First-principles data

formula, system, method, remark, result
"single Fe atom on S-deficient freestanding monolayer 1T-ZrS2, one S atom removed from the top surface", "where it lands from above, in a periodic sheet of 47 atoms", HSE06+rVV10 on r²SCAN+rVV10 geometries, -, HOMO energy referenced to vacuum at the atom-bearing face -5.27 eV; energy of the lowest unoccupied state referenced to the atom-side vacuum level -4.97 eV
one In atom on free-standing pristine monolayer 1H-WSe2, "where it lands, in a periodic sheet of 81 atoms", HSE06+rVV10 on r²SCAN+rVV10 geometries, the spin state depends on the k-mesh, HOMO energy referenced to vacuum at the atom-bearing face -3.46 eV; energy of the lowest unoccupied state referenced to the atom-side vacuum level -3.15 eV
one Zr atom on free-standing pristine monolayer 1T-HfS2, "where it lands, in a periodic sheet of 48 atoms", r²SCAN+rVV10, -, HOMO energy referenced to vacuum at the atom-bearing face -4.77 eV; energy of the lowest unoccupied state referenced to the atom-side vacuum level -4.50 eV
one Al atom on a free-standing trigonal-prismatic (1H) MoSe2 monolayer lacking one Se atom in the upper face and the Se atom directly beneath it, "where it lands, in a periodic sheet of 79 atoms", HSE06+rVV10 on r²SCAN+rVV10 geometries, -, HOMO energy referenced to vacuum at the atom-bearing face -5.40 eV; energy of the lowest unoccupied state referenced to the atom-side vacuum level -4.35 eV
one Ir atom on defect-free freestanding single-layer 1H-WSe2, "where it lands, in a periodic sheet of 81 atoms", HSE06+rVV10 on r²SCAN+rVV10 geometries, -, HOMO energy referenced to vacuum at the atom-bearing face -5.18 eV; energy of the lowest unoccupied state referenced to the atom-side vacuum level -4.19 eV
free-standing monolayer 1H-WS2 with one S vacancy in the upper face, in a periodic sheet of 80 atoms, r²SCAN+rVV10, -, highest filled level relative to the vacuum (upper face) -5.93 eV; lowest empty level relative to the vacuum (upper face) -4.42 eV
Mo adatom on free-standing 1H-phase MoS2 monolayer under 2% biaxial tension with a top-face and a bottom-face S vacancy placed as close as possible, "where it lands, in a periodic sheet of 79 atoms", HSE06+rVV10 on r²SCAN+rVV10 geometries, -, HOMO energy referenced to vacuum at the atom-bearing face -5.81 eV; energy of the lowest unoccupied state referenced to the atom-side vacuum level -4.68 eV
Cs single atom on freestanding 1H-MoS2 (monolayer) with a 21.8° tilt grain boundary of 5-7 dislocation cores and Mo-Mo bonds, "where it lands, in a periodic sheet of 120 atoms", HSE06+rVV10 on r²SCAN+rVV10 geometries, "the cell has a second, opposite boundary", HOMO energy referenced to vacuum at the atom-bearing face -5.15 eV; energy of the lowest unoccupied state referenced to the atom-side vacuum level -4.47 eV
"single Ru atom on Se-deficient freestanding monolayer 1T-HfSe2, one Se atom removed from the top surface", "where it lands from above, in a periodic sheet of 47 atoms", r²SCAN+rVV10, -, HOMO energy referenced to vacuum at the atom-bearing face -5.83 eV; energy of the lowest unoccupied state referenced to the atom-side vacuum level -4.84 eV
one Zn atom on defect-free freestanding single-layer 1T-HfSe2, "where it lands, in a periodic sheet of 48 atoms", r²SCAN+rVV10, -, HOMO energy referenced to vacuum at the atom-bearing face -5.78 eV; energy of the lowest unoccupied state referenced to the atom-side vacuum level -4.97 eV
single Rh adatom on free-standing pristine monolayer h-BN under 6% biaxial tensile strain, "where it lands, in a periodic sheet of 72 atoms", r²SCAN+rVV10, -, HOMO energy referenced to vacuum at the atom-bearing face -4.49 eV; energy of the lowest unoccupied state referenced to the atom-side vacuum level -3.30 eV
single Co atom on a freestanding h-BN monolayer with a tetravacancy made by removing one boron atom and its three nearest neighbours, "where it lands, in a periodic sheet of 68 atoms", HSE06+rVV10 on r²SCAN+rVV10 geometries, -, HOMO energy referenced to vacuum at the atom-bearing face -4.37 eV; energy of the lowest unoccupied state referenced to the atom-side vacuum level -1.94 eV
"one K atom on free-standing monolayer h-BN with a 21.8° tilt boundary of pentagons and heptagons, with B-B bonds", "where it lands from above, in a periodic sheet of 96 atoms", r²SCAN+rVV10, "the cell has a second, opposite boundary", HOMO energy referenced to vacuum at the atom-bearing face -2.25 eV; energy of the lowest unoccupied state referenced to the atom-side vacuum level -1.64 eV
"single Na atom on S-deficient freestanding monolayer 1T-HfS2, one S atom removed from the top surface", "where it lands from above, in a periodic sheet of 47 atoms", HSE06+rVV10 on r²SCAN+rVV10 geometries, the spin state depends on the k-mesh, HOMO energy referenced to vacuum at the atom-bearing face -4.57 eV; energy of the lowest unoccupied state referenced to the atom-side vacuum level -4.30 eV
single Na atom on freestanding monolayer h-BN with a divacancy, "where it lands, in a periodic sheet of 70 atoms", HSE06+rVV10 on r²SCAN+rVV10 geometries, -, HOMO energy referenced to vacuum at the atom-bearing face -5.58 eV; energy of the lowest unoccupied state referenced to the atom-side vacuum level -3.01 eV
single Mo adatom on free-standing monolayer h-BN with one B monovacancy under 6% biaxial tensile strain, "where it lands, in a periodic sheet of 71 atoms", r²SCAN+rVV10, -, HOMO energy referenced to vacuum at the atom-bearing face -4.53 eV; energy of the lowest unoccupied state referenced to the atom-side vacuum level -2.16 eV
one Re atom on free-standing pristine monolayer 1H-MoTe2, "where it lands, in a periodic sheet of 63 atoms", HSE06+rVV10 on r²SCAN+rVV10 geometries, -, HOMO energy referenced to vacuum at the atom-bearing face -4.89 eV; energy of the lowest unoccupied state referenced to the atom-side vacuum level -3.76 eV
"one Ir atom on a free-standing 1H-MoS2 sheet with a MoS3 vacancy complex cut from the top side, three S neighbours of the missing Mo being absent", "where it lands from above, in a periodic sheet of 77 atoms", r²SCAN+rVV10, -, HOMO energy referenced to vacuum at the atom-bearing face -5.70 eV; energy of the lowest unoccupied state referenced to the atom-side vacuum level -5.37 eV
one Sb atom on free-standing monolayer 1H-MoS2 with O substituting both S atoms of one column, "where it lands, in a periodic sheet of 81 atoms", HSE06+rVV10 on r²SCAN+rVV10 geometries, -, HOMO energy referenced to vacuum at the atom-bearing face -5.64 eV; energy of the lowest unoccupied state referenced to the atom-side vacuum level -4.36 eV
single Pt atom on free-standing monolayer 1H-WSe2 with a single W vacancy, "where it lands from above, in a periodic sheet of 80 atoms", r²SCAN+rVV10, -, HOMO energy referenced to vacuum at the atom-bearing face -4.96 eV; energy of the lowest unoccupied state referenced to the atom-side vacuum level -4.37 eV
one Sb atom on free-standing monolayer 1H-WS2 with one S vacancy in the upper face, "where it lands from above, in a periodic sheet of 80 atoms", HSE06+rVV10 on r²SCAN+rVV10 geometries, -, HOMO energy referenced to vacuum at the atom-bearing face -6.00 eV; energy of the lowest unoccupied state referenced to the atom-side vacuum level -5.40 eV
"single Bi atom on S-deficient freestanding monolayer 1T-PtS2, one S atom removed from the top surface", "where it lands from above, in a periodic sheet of 47 atoms", HSE06+rVV10 on r²SCAN+rVV10 geometries, -, HOMO energy referenced to vacuum at the atom-bearing face -6.13 eV; energy of the lowest unoccupied state referenced to the atom-side vacuum level -5.54 eV
Re adatom on pristine freestanding monolayer h-BN, "where it lands, in a periodic sheet of 72 atoms", r²SCAN+rVV10, -, HOMO energy referenced to vacuum at the atom-bearing face -4.65 eV; energy of the lowest unoccupied state referenced to the atom-side vacuum level -2.80 eV
single K atom on unsupported 1H-phase WSe2 monolayer with a pore left by removing one W and its full shell of six Se, "where it lands, in a periodic sheet of 74 atoms", r²SCAN+rVV10, -, HOMO energy referenced to vacuum at the atom-bearing face -4.92 eV; energy of the lowest unoccupied state referenced to the atom-side vacuum level -4.73 eV